DFT-r2SCAN gives Hg2K3SbO6 (C2/m, no. 12) a calculated SOC-corrected minimum direct gap of 2.19 eV.
r2SCAN+U gives Sr2FeAs2O6 (C2/m) an elastic modulus c46 of -1.4 GPa.